{"compound": "pristine NiAl (110) facet", "system": "surface Ni atom (bonded to 6 Al and 4 Ni, and to Cl of the adsorbate; 0.1 Å below the adsorbate-free surface's top heavy atom) beside reacted SiH3Cl (split into SiH3 (on Ni) and Cl (on Al and Ni)), coverage = 1.08/nm2", "method": "r²SCAN+rVV10", "remark": "other products may be lower", "shortest bond length Ni-Al [Å]": 2.41, "longest bond length Ni-Al [Å]": 2.57, "shortest bond length Ni-Ni [Å]": 2.77, "longest bond length Ni-Ni [Å]": 2.99, "bond length Ni-Cl (to the adsorbate) [Å]": 2.39}